Calculations on KCaCO3F [P-6m2, No. 187] (-1% (0001) biaxial strain) with PBE yield an energy relative to the unstrained cell of 1.379 meV/atom and a mean in-plane stress, positive in tension of -1.185 GPa.

With MACE-MPA-0 (machine-learned potential), we obtain for CoZnTe2 [P3m1, No. 156] (-1.5% (11-20) biaxial strain) an energy relative to the unstrained cell of 2.451 meV/atom and a mean in-plane stress, positive in tension of -0.983 GPa.

With MACE-MPA-0 (machine-learned potential), we obtain for NiAl [R-3m] (+1.6% uniaxial strain along [1-100], other dimensions held) an energy relative to the unstrained cell of 2.068 meV/atom and a uniaxial stress, positive in tension of 3.232 GPa.

Calculations on Fe [I4/mmm, No. 139] (+2.4% (001) biaxial strain) with MACE-MPA-0 (machine-learned potential) (remark: doubtful) yield an energy relative to the unstrained cell of 2.326 meV/atom and a mean in-plane stress, positive in tension of 1.059 GPa.

With PBE+D3, we obtain for zinc blende CdS (strained +4.5% in shear between [001] and [110]) an energy relative to the unstrained cell of 3.996 meV/atom and a shear stress of 1.122 GPa.

With PBE, we obtain for Y2CdZrO6 [P2_1/c, No. 14] (-3% strain applied along the [100] axis) an energy relative to the unstrained cell of 1.609 meV/atom and a uniaxial stress, positive in tension of -1.018 GPa.

With PBE, we obtain for CdHgSSe [P3m1, No. 156] (+1.5% strain applied along the [11-20] axis) an energy relative to the unstrained cell of 0.722 meV/atom and a uniaxial stress, positive in tension of 0.602 GPa.

With PBE, we obtain for a sheet of ScGe2SbS5 (+2% uniaxial strain along a shortest lattice vector, other dimensions held) an energy relative to the unstrained cell of 1.620 meV/atom and a uniaxial stress, positive in tension of 2.463 N/m.

Calculations on TaNbMoP3 [Amm2, No. 38] (uniaxially strained by +2% along [100], zero transverse strain) with PET-MAD-S 1.6 (machine-learned potential) yield an energy relative to the unstrained cell of 7.140 meV/atom and a uniaxial stress, positive in tension of 7.441 GPa.

With PBEsol, we obtain for ordered Hf0.5Zr0.5O2 [Pmmn, No. 59] (-0.75% (001) biaxial strain) an energy relative to the unstrained cell of 2.535 meV/atom and a mean in-plane stress, positive in tension of -4.559 GPa.

With PBEsol, we obtain for ordered ZnS0.5Se0.5 [P3m1, No. 156] (-0.75% strain applied along the [0001] axis) an energy relative to the unstrained cell of 0.459 meV/atom and a uniaxial stress, positive in tension of -0.845 GPa.

With SevenNet-0 (machine-learned potential), we obtain for ordered Sn0.25Si0.75 [Pmma, No. 51] (+4.5% strain applied along the [010] axis) an energy relative to the unstrained cell of 10.99 meV/atom and a uniaxial stress, positive in tension of 3.359 GPa.

With PBE, we obtain for KSn2AsBr2 [P-6m2, No. 187] (strained +2.4% in shear between [0001] and [11-20]) an energy relative to the unstrained cell of 0.948 meV/atom and a shear stress of 0.395 GPa.

With r²SCAN, we obtain for BaSrTi2O6 [Amm2] (+2.4% biaxial strain in the (001) plane) an energy relative to the unstrained cell of 15.36 meV/atom and a mean in-plane stress, positive in tension of 7.826 GPa.

With LDA, we obtain for PtS2 [P-3m1, No. 164] (+2% equibiaxial strain in (0001), other strain components zero) an energy relative to the unstrained cell of 13.49 meV/atom and a mean in-plane stress, positive in tension of 6.317 GPa.

Calculations on SnGeGaSb3Te8 [Pm, No. 6] (+2.4% strain applied along the [010] axis) with PBE+D3(BJ) (remark: doubtful) yield an energy relative to the unstrained cell of 1.957 meV/atom.

With LDA, we obtain for Ba2TiSnO6 [P4/mmm, No. 123] (-1% (110) biaxial strain) (remark: doubtful) an energy relative to the unstrained cell of 3.335 meV/atom.

Calculations on MoSn2 [P6222] (-0.8% biaxial strain in the (0001) plane) with SevenNet-l3i5 (machine-learned potential) (remark: doubtful: it relaxed to a cell whose proportions differ from the given one's by over 8%) yield an energy relative to the unstrained cell of 0.538 meV/atom and a mean in-plane stress, positive in tension of -0.567 GPa.

With GFN1-xTB (tight binding), we obtain for willemite-II Si3N4 (-2.4% strain applied along the [111] axis) an energy relative to the unstrained cell of 6.260 meV/atom and a uniaxial stress, positive in tension of -8.054 GPa.

With PET-MAD-S 1.6 (machine-learned potential), we obtain for TiMo2Si6 [C222, No. 21] (strained +3% in shear between [010] and [001]) an energy relative to the unstrained cell of 5.056 meV/atom and a shear stress of 4.091 GPa.

With PBEsol, we obtain for ordered CdSe0.75Te0.25 [Cm, No. 8] (strained +2.25% in shear between [010] and [100]) an energy relative to the unstrained cell of 0.515 meV/atom and a shear stress of 0.247 GPa.

Calculations on a sheet of HfSSe (+1.6% uniaxial strain along a shortest lattice vector, other dimensions held) with PBE yield an energy relative to the unstrained cell of 2.431 meV/atom and a uniaxial stress, positive in tension of 1.227 N/m.

Calculations on MnFe2Ni9 [P-3m1, No. 164] (+1.5% equibiaxial strain in (0001), other strain components zero) with MEAM (force field) yield an energy relative to the unstrained cell of 6.392 meV/atom and a mean in-plane stress, positive in tension of 5.815 GPa.

Calculations on CaMgNH [I4_1md, No. 109] (+0.75% (100) biaxial strain) with PBE+D3(BJ) yield an energy relative to the unstrained cell of 0.644 meV/atom and a mean in-plane stress, positive in tension of 1.171 GPa.

Calculations on Na2CuF4 [P2_1/c, No. 14] (+3% strain applied along the [010] axis) with SevenNet-l3i5 (machine-learned potential) yield an energy relative to the unstrained cell of 1.485 meV/atom and a uniaxial stress, positive in tension of 1.257 GPa.

With PBE+D3, we obtain for ordered AlSe0.75S0.25 [P3m1, No. 156] (+1% strain applied along the [11-20] axis) an energy relative to the unstrained cell of 0.552 meV/atom and a uniaxial stress, positive in tension of 0.831 GPa.

Calculations on Hf2SSe2Te [P3m1] (+1.12% shear strain between [11-20] and [0001]) with PBE+D3(BJ) yield an energy relative to the unstrained cell of 0.134 meV/atom and a shear stress of 0.157 GPa.

With PET-OMAD-S (machine-learned potential), we obtain for YPt2Ga2 [I4/mmm, No. 139] (-4.5% equibiaxial strain in (110), other strain components zero) an energy relative to the unstrained cell of 82.13 meV/atom and a mean in-plane stress, positive in tension of -18.91 GPa.

With PET-MAD-S 1.6 (machine-learned potential), we obtain for Ga2Al2P3As [Pm, No. 6] (uniaxially strained by +3.6% along [100], zero transverse strain) an energy relative to the unstrained cell of 11.78 meV/atom and a uniaxial stress, positive in tension of 4.874 GPa.

With PET-OMat-S+D3(BJ) (machine-learned potential), we obtain for gamma-P3N5 [Imm2, No. 44] (-3.6% (001) biaxial strain) an energy relative to the unstrained cell of 45.24 meV/atom and a mean in-plane stress, positive in tension of -23.33 GPa.

Calculations on ScIn2GaO6 [R3, No. 146] (-1.2% (0001) biaxial strain) with PBE yield an energy relative to the unstrained cell of 3.632 meV/atom and a mean in-plane stress, positive in tension of -4.061 GPa.

With PBE+rVV10L, we obtain for ordered SnSe0.5Te0.5 [Amm2, No. 38] (-1.5% (001) biaxial strain) an energy relative to the unstrained cell of 5.111 meV/atom and a mean in-plane stress, positive in tension of -1.921 GPa.